First-principles data

| Crystal | Symmetry | Case | Theory | Remark | Result |
|---|---|---|---|---|---|
| initially bare Mo(100), after adsorbing 15.2 Br per nm² | - | removal of one surface atom as MoBr4(g), 0.79 nm² cell | rev-vdW-DF2//r²SCAN+rVV10 | not checked against measurements; a rebuilt layer, which a real surface needn't reach; an upper bound; r2SCAN+rVV10's magnetism here may be an artefact | ΔE$_{rem}$ (minimum over sites found, any ligands supplied by the surface) 1.62 eV |
| Ir | Fm-3m, #225 | free-standing (110) slab, 3.95 nm thick,, 29 atomic layers, 300 K, current along [001] | r²SCAN | not checked against measurements; a lower magnetic state may have been missed | Sharvin conductance per unit width 67.1 G₀/nm; ballistic conductance per unit cross-sectional area 1.32 ×10¹⁵ S/m²; ballistic conductance per area normalized to the bulk value 0.651; conductivity normalised by its bulk value at the same constant τ 0.429 |
| a-In–Ga–Zn–O with cation ratio In:Ga:Zn = 2:1:3 | - | Zn atom (bonded to 4 O; 3.78 Å from the defect) at an O vacancy holding one H (charge +1; as H on metal; the missing O was bonded to 1 In and 2 Zn; nearest metals Zn at 1.8 Å, In at 2.0 Å, Zn at 2.6 Å, Zn at 3.4 Å and Zn at 3.4 Å) | r²SCAN | not checked against measurements; a learned potential made the glass; without the cell's charged background, about 0.2 eV higher per unit of positive charge; with the core hole its sign may differ | initial-state ΔBE(Zn 1s) vs. the Zn mean in the defect-free film -0.24 eV; Zn 1s binding energy shift without final-state effects, relative to the same atom in the absence of the defect 0.06 eV |
| W | Im-3m, #229 | Ir diffusion via vacancies, on W's site, paired with a vacancy of W | r²SCAN | - | q$_{Bader}$(Ir) at the transition state -1.37 e; μ(Ir) at the transition state 0 Bohr magnetons; transition-state relaxation volume -6.5 Å^3; nearest iridium-tungsten distance at the transition state 2.65 angstrom |
| α-quartz SiO$_2$ | P3$_2$21, #154 | substitutional Tc impurity at the Si site (TcSi), net spin 3 μB at charge 0 and 4 μB at charge -1 | r²SCAN | such barriers missed their lab check, and real ones can be far lower | classical thermal barrier for electron capture from the 1D configuration-coordinate model, starting charge state 0 0.22 eV; Marcus barrier height for electron trapping at the defect with charge 0 0.13 eV; hole capture barrier from Marcus theory (initial charge state -1) 1.32 eV |
| diffusion of oxygen atoms along the Σ9 coincidence-site-lattice symmetric tilt boundary (114)[1-10] in fcc gold | - | - | GGA-PBEsol | the same calculation in r2SCAN missed its lab check | relative energy of substitutional O, referenced to the most stable O state there 0.30 eV; relative stability of the O interstitial (energy above the lowest-energy O state there) 0.00 eV |
| amorphous In-Ga-Zn oxide (In:Ga:Zn = 1:3:6) | - | Zn atom (bonded to 4 O and 1 H; to 5 O without the defect; 1.91 Å from the defect) at interstitial H (charge -1; as H on metal; nearest metals Zn at 1.7 Å, Zn at 1.9 Å, Zn at 2.0 Å, Zn at 3.1 Å and Zn at 3.4 Å) | LAK on r²SCAN geometries | such values missed their lab check; a learned potential made the glass; usually not the lowest form at this charge; includes a lasting rearrangement of the glass | ⁶⁷Zn C_Q -23.5 MHz |
| NiAl | Pm-3m | Cr migration by the vacancy mechanism, on Ni's site, paired with a vacancy of Ni | optB86b-vdW on r²SCAN geometries | - | μ(Cr) at the transition state 2.32 Bohr magnetons |
| Zn2SnO4 | P4122 | Pt on Sn's site | HSE | the carriers may be the host's own; a charge may not be stable | zero-phonon line for electron capture in charge state +1 2.68 eV; lattice relaxation energy for electron capture by the +1 charge state 0.67 eV; average phonon energy for electron capture in charge state +1 68 meV; S (Huang–Rhys, lower bound) for e⁻ capture at q = +1 9.7; classical barrier for electron capture by multiphonon emission at a center of charge +1 1.52 eV; PL peak position for radiative electron capture by the +1 charge state 2.01 eV |
| a shorted capacitor of polar (Pca21) Hf0.5Zr0.5O2 (001) between W(110) electrodes | - | 8 cation planes thick, ordered alloy, bcc W strained to fit the film, abrupt single-domain model, polarization counted from cubic fluorite, polarized from bottom to top, with one added O atom in the top electrode, one per 79 Å², neutral cell | LDA on r²SCAN+rVV10 geometries | not checked against measurements | E$_f$ of the added O vs. O$_2$ at 0 K (uncorrected) -2.05 eV |
| amorphous indium gallium oxide with an atomic In:Ga ratio of 1:1 | - | O atom (bonded to 1 In and 2 Ga; 2.88 Å from the defect) at interstitial H (charge -1; as a hydroxyl; nearest metals In at 2.5 Å, In at 2.5 Å, In at 2.6 Å, In at 2.8 Å and Ga at 3.0 Å) | r²SCAN | not checked against measurements; a learned potential made the glass; metals trap two of the electrons, and in HSE06 such forms are almost never as stable as charge +1; includes a lasting rearrangement of the glass; without the cell's charged background, about 0.2 eV higher per unit of positive charge; with the core hole its sign may differ | initial-state ΔBE(O 1s) vs. the O mean in the defect-free film -0.32 eV; O 1s binding energy shift without final-state effects, relative to the same atom in the absence of the defect -0.29 eV |
| A-La$_2$O$_3$ | - | substitutional Fe impurity at the La site (FeLa), net spin 6 μB at charge +3 and 7 μB at charge +2, in a metastable form at charge +3 | HSE | the same atoms are lower as another defect; may be a broken-symmetry spin state; the host also self-traps holes; such barriers missed their lab check, and real ones can be far lower | ΔE$_b$ for hole capture, q = +2 (classical, from potential energy curves along the configuration coordinate) 0.07 eV |
| CdI2-type HfS$_2$ | - | interstitial Ag (Ag$_\text{i}$), with the pure elements as reservoirs | rev-vdW-DF2 with HSE06 band edges | a lower state may be missing; not checked against measurements | formation energy (E$_F$ = E$_g$/2) 0.09 eV; thermodynamically stable charge state at E$_F$ = E$_{VBM}$ + E$_g$/2 1 e |
| α-Al$_2$O$_3$ | - | interstitial Ni (Ni$_\text{i}$), charge +1, spin 1/2, about Ci symmetry, nucleus: Al with 6 O at 1.84 to 1.99 Å, 3.68 Å from the atom with the most spin, mean of 2 alike | HSE | the sign means little, as η is near 1 | aluminum-27 nuclear quadrupole coupling eQV_zz/h 2.19 MHz; EFG asymmetry parameter η 0.91 |
| gaseous CHFClBr | - | name: bromochlorofluoromethane | G0W0@ωB97X-D3(BJ)//ωB97X-D3(BJ) | - | vertical ionization energy from occupied level 1 (counted from the HOMO, degenerate levels as one) 11.2 eV; vertical ionization energy from occupied level 2 (counted from the HOMO, degenerate levels as one) 11.4 eV; vertical ionization energy from occupied level 3 (counted from the HOMO, degenerate levels as one) 12.1 eV; vertical ionization energy from occupied level 4 (counted from the HOMO, degenerate levels as one) 12.7 eV; vertical ionization energy from occupied level 5 (counted from the HOMO, degenerate levels as one) 14.1 eV; vertical ionization energy from occupied level 6 (counted from the HOMO, degenerate levels as one) 14.7 eV |
| beta-Ga2O3 | C2/m | Fe on Ga's site next to N on O's site, charge +1, spin 5/2, on the Ga site with 6 O at a mean 2.00 Å and the O site with 3 Ga at a mean 1.87 Å, about Cs symmetry, nucleus: Ga with 4 O at 1.83 to 1.86 Å, 3.34 Å from the atom with the most spin, mean of 2 alike | DD-PBE0 on HSE06 geometries | the isotropic part lacks core polarization | isotropic hf interaction constant a of ⁶⁹Ga 6.03 MHz; ⁶⁹Ga anisotropic hyperfine parameter b (A∥ = a + 2b) 0.79 MHz |
| cubic In$_2$O$_3$ | - | interstitial F (F$_\text{i}$), net spin 2 μB at charge +1 and 1 μB at charge 0 | DD-r²SCAN | the same atoms are lower as another defect; the host also self-traps holes; from an extrapolated curve; such barriers missed their lab check, and real ones can be far lower | ΔE$_b$ for hole capture, q = 0 (classical, from potential energy curves along the configuration coordinate) 0.00 eV; hole capture barrier from Marcus theory (initial charge state 0) 0.02 eV |
| Al7BN8 | Cm | Ca on Al's site, an ordered alloy, on the 4b site with 4 N neighbours at a mean 1.90 Å | HSE | this charge state isn't settled | minimum Ca–N interatomic distance in charge state +3 2.14 angstrom; distance of the Ca atom from the lattice site, charge +3 1.05 angstrom; minimum Ca–N interatomic distance in charge state +2 2.16 angstrom; distance of the Ca atom from the lattice site, charge +2 0.90 angstrom; minimum Ca–N interatomic distance in charge state -1 2.15 angstrom; distance of the Ca atom from the lattice site, charge -1 0.06 angstrom |
| gas-phase dissociative ionization e⁻ + ZnEt2(NH3) → ZnEt2 + NH3⁺ + 2 e⁻ | - | - | CCSD(T)//ωB97X-D3(BJ) | not checked against measurements | thermodynamic threshold (T = 0 K) 10.48 eV |
| InCl$_2$ + GeH$_3$Cl abstraction channel of the gas-phase InCl$_3$ + GeH$_3$ reaction | - | - | PBE0-D3(BJ)//ωB97X-D3(BJ) | - | reaction enthalpy ΔH$_r$ (298 K) -54.6 kJ mol⁻¹ |
| amorphous HfO$_2$ film on amorphous InGaZn$_4$O$_7$ | - | O atom (bonded to 1 H at 0.98 Å, 1 Ga at 1.99 Å and 1 In at 2.20 Å; bonded to the added H; 5.3 Å into the amorphous InGaZn4O7 from the interface) at Al on Zn's site with added H (charge +2; 3.6 Å into the amorphous InGaZn4O7 from the interface) in a stack | HSE06 ΔSCF | atoms' shifts narrowly missed their lab check; one small model of the interface | O 1s binding energy shift relative to the average inside the defect-free amorphous InGaZn$_4$O$_7$ 2.01 eV |
| gaseous TePhCl | - | name: chloro(phenyl)tellurium | binary-encounter-Bethe (BEB) theory on Hartree-Fock orbitals with an ωB97M-V threshold | not checked against measurements | total ionisation cross section σ$_{ion}$ for 10 eV electrons 0.688 Å²; total ionisation cross section σ$_{ion}$ for 12 eV electrons 2.01 Å²; total ionisation cross section σ$_{ion}$ for 15 eV electrons 4.50 Å²; total ionisation cross section σ$_{ion}$ for 20 eV electrons 8.93 Å²; total ionisation cross section σ$_{ion}$ for 30 eV electrons 15.0 Å²; total ionisation cross section σ$_{ion}$ for 50 eV electrons 19.7 Å² |
| clean Si(100) surface with the p(2×2) buckled-dimer reconstruction | - | one impact of a neutral 50 eV Ar atom, incident at 30° from the normal, on a line that passes 0.69 Å from Si at the top and 1.27 Å from Si 1.4 Å below the top, slab at 0 K, at the moment of the greatest force on the projectile | r²SCAN molecular dynamics | one trajectory, not a mean | force on the bombarding species 60.3 eV/Å; projectile distance to the closest silicon atom 1.41 angstrom; projectile depth below the topmost host atom (negative if above) -0.58 angstrom; kinetic energy (KE) of the impinging particle 25.79 eV |
| amorphous Si3N4 with 4.3 NH2 and 4.3 NH per nm² | - | etch step (*N)3Si(NH2) + HCl(g) → (*N)2SiCl(NH2) + *NH (HCl breaking the Si-N back bond), at a site where one Si atom starts bonded to N at 1.73, N at 1.73, N at 1.79, N at 1.79 Å, 1.16 nm² cell | rev-vdW-DF2//r²SCAN+rVV10 | r2SCAN+rVV10 missed its lab check on barriers; a higher saddle may lie on the way; its edge-sharing tetrahedra may be unusually reactive; one patch of a glass that a learned potential made; one site of one small amorphous model; the saddle covers only a later part of the step; the surface is metastable, as it has a lower form | activation barrier relative to the adsorbed state 1.60 eV; saddle-point energy relative to the separated reactants 0.34 eV |